{"compound": "Sr2CuAgF8", "space_group": "Fmmm", "method": "r2SCAN meta-GGA", "remark": "doubtful: two programs disagree under PBEsol", "net spin moment [μB/atom]": 0.17}
{"compound": "nickel oxide", "space_group": "R-3m", "system": "uniaxially strained by -3% along [1-100], zero transverse strain", "method": "PBEsol+SOC", "net spin moment [μB/atom]": 0.00}
{"compound": "MnFeZnAl3", "space_group": "I4/mmm", "method": "HSE06 hybrid DFT", "remark": "doubtful: it relaxed to a cell whose proportions differ from the given one's by over 8%", "net spin moment [μB/atom]": 0.99}
{"compound": "FeRuIr6", "space_group": "Cmmm", "method": "DFT-LDA", "remark": "not the ground state", "net spin moment [μB/atom]": 0.20}